Task: estimate the PBE0-D3(BJ)//ωB97X-D3(BJ) result for the gas-phase reaction Hf(MeCp)2(CH3)2 + Si(NH2)4 → Hf(MeCp)(CH3)2(NH2) + Si(NH2)3(cyclo[C(CH3)CHCHCHCH]) (second reactant: a molecular model of an amino group; surface modeled: silicon nitride) (remark: not checked against measurements; another of the model's groups binds in the highest saddle, which may lie too low).
Answer: enthalpy barrier at 298 K with respect to the free reactants on the singlet potential energy surface 164.2 kJ/mol

Task: estimate the harmonic transition-state theory on optB88-vdW//rev-vdW-DF2 result for the reaction RhCp(CO)2* → Rh(CO)2* + (Cp)* on Rh(211) precovered with 7.9 O per nm² (slab cell with a surface area of 1.78 nm²) (remark: the same calculation in rev-vdW-DF2 missed its lab check on clean surfaces' barriers; the layer rearranges into a higher form than its reference, and a lower one may exist; may be too fast, as any rise to the separated fragments isn't counted).
Answer: log10 γ (reaction probability per gas-phase collision with the surface, no blocking by the layer, 300 °C) 0.0

Q: What does LAK on r²SCAN geometries give for an O atom (bonded to 1 In and 2 Ga; 3.37 Å from the defect) at interstitial H (charge +1; as a hydroxyl; nearest metals Ga at 2.4 Å, Zn at 2.5 Å, In at 2.9 Å, Zn at 3.0 Å and Ga at 3.3 Å) in amorphous InGaZnO4 (cooled at 3 K/ps) (remark: such values missed their lab check; a learned potential made the glass)?
A: The nuclear quadrupole coupling constant C_Q of ¹⁷O is -3.87 MHz.

Task: estimate the harmonic transition-state theory on RPBE//rev-vdW-DF2 result for CO₂* → CO* + O* on Ir(211) precovered with 5.5 O/nm² (slab cell with a surface area of 1.09 nm²) (remark: the reactant is unbound in this method, so this means little).
Answer: log10 k_fwd (s⁻¹) at 200 °C -3.7, log10 k_fwd (s⁻¹) at 300 °C -1.3 and log10 k_fwd (s⁻¹) at 400 °C 0.5

Q: What does HSE06 on r²SCAN geometries give for an In atom (neighbours O at 2.10, 2.12, 2.16, 2.18 and 2.22 Å; nearest metal In at 3.07 Å; 2.37 Å from the defect) at an O vacancy with one H 3.6 Å away (charge 0; as H on metal; the missing O was bonded to 4 In; the metals nearest to the vacant site are In at 2.0 Å, In at 2.2 Å, In at 2.4 Å, In at 2.5 Å and In at 3.5 Å) in amorphous InZnO_x (In/Zn = 5/1) (remark: not checked against measurements; a learned potential made the glass; it may ionize in a larger cell; this method's Ga and In couplings were 30 to 70% too small in two measured radicals; the isotropic part lacks core polarization; this form is never the stable one in HSE06)?
A: The a_iso(¹¹⁵In) is 142 MHz, the smallest-magnitude principal value of the ¹¹⁵In hyperfine tensor is 139 MHz, the A_mid(¹¹⁵In) (hyperfine principal value of intermediate magnitude) is 139 MHz and the principal hyperfine parameter A_ii of ¹¹⁵In (largest in magnitude) is 148 MHz.

Task: estimate the ωB97M-V//ωB97X-D3(BJ) result for the gas-phase protolysis Pt(CH3)(cod)I + HI → Pt(cod)I2 + CH4 (cod: 1,5-cyclooctadiene).
Answer: Eckart-barrier tunneling enhancement factor at the highest saddle point at 100 °C 2.2, Eckart-barrier tunneling enhancement factor at the highest saddle point at 200 °C 1.6, Eckart-barrier tunneling enhancement factor at the highest saddle point at 300 °C 1.4 and Eckart-barrier tunneling enhancement factor at the highest saddle point at 400 °C 1.3

Task: estimate the ωB97M-V/SMD//B3LYP-D4 result for SiF₃-N(SiH₃)₂ + F⁻ in water, first intermediate of Si-N bond cleavage (cluster model of silicon nitride) (6 further explicit waters, etchant at 1 mol/L, associative path; at this point: adduct).
Answer: Wiberg bond index of the Si–N bond to the leaving group 0.75, IAO charge on the central Si atom 1.98 e and IAO-derived partial atomic charge on the N being displaced -1.33 e

Task: estimate the r²SCAN on r²SCAN+rVV10 geometries result for an F atom (in F4S; bonded to S; F-S 1.58 Å) of reacted SF6 (split into F4S (on La) and 2 × F (on La)) on bare hexagonal La2O3(0001) (coverage 0.83 per nm²) (remark: other products may be lower).
Answer: Q_Bader of F (ground state) -0.67 e

Task: estimate the RPBE ΔSCF on r²SCAN+rVV10 geometries result for a C atom (bonded to 3 H and C; C-C 1.51 Å) of intact adsorbed Hf(NEtMe)4 on Mo(110), with half a layer of O in threefold hollows (2×1) (coverage 0.55 per nm²) (remark: its lab check passed, but had no case like this; at best metastable, as a reacted form is lower).
Answer: C 1s BE (vs. E_F, one-point calibration to experiment) 284.20 eV

Q: What does HSE06 + one-dimensional multiphonon theory give for C on O's site next to a vacancy of O in alpha-Al2O3 [R-3c] (net spin 0 μB at charge 0 and 1 μB at charge -1) (remark: a lower electronic state was found; such values missed their lab check badly, and real capture can be far faster)?
A: The direct MPE electron capture cross section at 300 K (initial charge 0) is 2.2e-18 cm², the direct MPE electron capture cross section at 150 K (initial charge 0) is 1.1e-18 cm², the direct MPE electron capture cross section at 450 K (initial charge 0) is 6.9e-18 cm², the electron capture coefficient C_n at 300 K by direct multiphonon capture, initial charge state 0 is 4.2e-11 cm³/s and the apparent activation energy for thermally activated electron capture, from σ_n(T) near 300 K, capture at charge 0 is 0.06 eV.

Task: estimate the r2SCAN meta-GGA result for an O atom (bonded to 2 In and 2 Zn; 3.85 Å from the defect) at interstitial H (charge +1; as a hydroxyl; nearest metals Zn at 2.2 Å, Zn at 2.5 Å, In at 2.7 Å, In at 2.8 Å and Zn at 2.8 Å) in amorphous InZnO_x (In/Zn = 1/3) (remark: not checked against measurements; a learned potential made the glass; without the cell's charged background, about 0.2 eV higher per unit of positive charge; with the core hole its sign may differ).
Answer: O 1s binding energy shift in the initial-state approximation, relative to the O mean in the pristine film 0.38 eV and O 1s binding energy shift in the initial-state approximation, relative to the same atom without the defect 0.23 eV

Q: What does DLPNO-CCSD(T)/CBS//B3LYP-D4 plus ωB97M-V/SMD solvation give for the wet-chemical step in which aqueous OH⁻ breaks the Si-Br bond on post-halogen-etch silicon (modeled as the cluster Si(SiH₃)₃-Br) (no added explicit water, 1 mol L⁻¹ etchant, direct reaction path bypassing any adduct) (remark: this method missed its lab check; the change with temperature is unreliable; rough, as its top isn't a saddle; with so few waters the barrier may be far off)?
A: The log₁₀(k_TST/s⁻¹) per bond (80 °C, [etchant] = 1 M) is 9.0.

Task: estimate the RPBE on rescaled r²SCAN geometries result for an unsupported (100) film with a thickness of 1.24 nm, made of Nb₃Al [Pm3̄n, no. 223] (slab of 9 atomic layers ending in aluminum/niobium planes on both sides) (remark: functionals differ widely on its moments).
Answer: N(E_F) 1.34 states/(eV atom)

Q: What does r2SCAN meta-GGA give for zinc diffusion by exchange with a vacancy in HfB₂ [P6/mmm, no. 191] (Hf-site substitutional–vacancy pair, vacancy also on the Hf site)?
A: The net Bader charge of the Zn atom in the transition state is 0.51 e, the local magnetic moment on Zn in the transition state is 0 Bohr magnetons, the transition-state relaxation volume is 1.8 Å3, the closest Zn-B contact in the saddle-point configuration is 2.23 Å and the closest Zn-Hf contact in the saddle-point configuration is 2.66 Å.

Q: What does r2SCAN meta-GGA give for the aluminum–vacancy complex (Al_Ge–Va_O) in rutile GeO₂ [P4₂/mnm, no. 136] (ground-state configuration in each charge state) (remark: not checked against measurements)?
A: The lowest principal value of the force dipole tensor at defect charge q = +1, Fermi level at the top of the valence band (positive when it dilates the crystal) is -5.4 eV, the elastic dipole tensor, middle principal component, q = +1, E_F at VBM, positive if the defect expands the lattice is 2.9 eV and the elastic dipole tensor, max. principal value (q = +1, E_F at VBM, > 0 for expansion) is 8.3 eV.

Task: estimate the r²SCAN on HSE06 geometries result for a vacancy of B in h-BN [P63/mmc] (at the measured lattice, charge 0, spin 1/2, about C2v symmetry, nucleus: N with 3 B at 1.45 to 1.46 Å, 4.42 Å from the atom with the most spin, mean of 2 alike) (remark: may be spin-contaminated).
Answer: C_Q(¹⁴N) 0.50 MHz and net spin within the atom's Voronoi cell -0.042 electrons

Task: estimate the HSE06-D3(BJ)//r²SCAN+rVV10 result for the reaction CH2* → CH* + H* (decomposition of an adsorbed fragment; the group's H moves to a surface Ge atom that is two bonds from its site) bridging the two atoms of one dimer (Ge and Ge) on otherwise clean Ge(001)-2×1 (2.56 nm² cell) (remark: not checked against measurements; other bonds change too; the initial surface has a lower form; the surface rearranged as it relaxed).
Answer: reaction energy ΔE 1.35 eV

Q: What does RPBE//rev-vdW-DF2 give for the reaction Al(CH3)2Cl* → Al(CH3)Cl* + CH3* on Al-terminated γ-TiAl(110) precovered with 8.8 CH3 per nm² (slab cell with a surface area of 1.37 nm²) (remark: the layer has a lower arrangement that the search missed; the barrier may be too high, as the path starts above the reactants' lowest state; the saddle has no imaginary mode on a rigid slab; the surface itself rearranges; counts from the reactant's rearranged layer; the top may be too high, as its layer is in a higher form than the reactant's; the search may have missed a lower arrangement of the layer; may include a further rebuilding of the surface; the layer is metastable; any barrier to entering the layer is left out; DFT didn't follow the whole path)?
A: The transition-state energy relative to the gas-phase reactant is 2.01 eV.

Task: estimate the r²SCAN+rVV10 result for F at the coincidence interface of Mo(110) with two sheets of graphene (1 solute per 1.12 nm², 16:22 surface-cell coincidence, twist 6.2°, graphene strain -0.1% and -2.6%) (remark: not checked against measurements; an idealized interface, with no sites tried inside the graphene).
Answer: ΔE_seg (free surface) for a solute moving from a bulk Mo substitutional site onto the Mo fracture surface, negative if bound -5.39 eV

Task: estimate the DFT (PBEsol) result for Pt solute substituting for Nb at the edge dislocation with Burgers vector 1/2⟨111⟩ in Nb [Im3̄m, no. 229] (1/2⟨111⟩(110) slip system, dislocation line along ⟨112⟩, one defect every 8.0 Å along the dislocation).
Answer: d_NN(Pt) at the dislocation core 2.58 Å, net charge of Pt at the dislocation core from Löwdin population analysis 0.40 e, separation between the most favourable binding site and the centre of the dislocation core 0.8 Å and excess Voronoi volume of its most stable site in the clean dislocation core -3.1 %

Task: estimate the optB88-vdW//rev-vdW-DF2 result for adsorbed SiH₃CH₃ on the Si-terminated (101̄2) surface of TaSi₂ at a preadsorbed Si coverage of 11.8 atoms nm⁻² (slab cell with a surface area of 1.53 nm²) (remark: the same calculation in rev-vdW-DF2 missed its lab check on clean surfaces).
Answer: chemisorption or physisorption energy (negative if bound) -0.48 eV

Task: estimate the HSE06 hybrid DFT result for tantalum at the hafnium position (Ta_Hf) in o-HfO₂ [Pca2₁, no. 29] (charge -2, spin 1/2, about C1 symmetry, nucleus: Hf with 7 O at 2.04 to 2.24 Å, 3.38 Å from the atom with the most spin) (remark: this charge is never the stable one; the electron may be partly the host's own).
Answer: net spin within the atom's Voronoi cell 0.009 electrons, N_s↑ − N_s↓ in the atom's PAW sphere 0.001 electrons and atomic d spin population ρ_d (PAW sphere) 0.008 electrons

Task: estimate the LAK on r²SCAN geometries result for bulk GaP (F-43m) in which 3.12% of the gallium sites are occupied by indium (impurity density 7.7×10²⁰ cm⁻³) (without spin-orbit coupling, periodic arrangement of neutral dopant atoms, undoped bulk r2SCAN cell dimensions) (remark: not checked against measurements).
Answer: rms electron–impurity matrix element times supercell volume at momentum transfer 1.15 Å⁻¹, 0.03 eV from the band edge 10 eV Å³

Task: estimate the r²SCAN+rVV10 result for an O atom (in C4H13N2OV; bonded to H and V; accepting 2 H bonds from O) of the adsorbed product of the step O-V(NMe2)3* + H2O → O-V(NMe2)2(OH)* + HNMe2 (earlier: V(NMe2)4 binds at O-H and loses NMe2 as HNMe2) on α-cristobalite SiO₂(101) surface with 4.9 single silanol groups per nm² (areal coverage of 0.61 per square nanometer) (remark: the product may have lower forms).
Answer: length of the O–H bond 0.96 Å, length of the O–V bond 1.89 Å, shortest d(H···A) of the accepted O–H···A hydrogen bonds 1.77 Å and height along the surface normal, measured from the adsorbate-free slab's topmost heavy atom 1.4 Å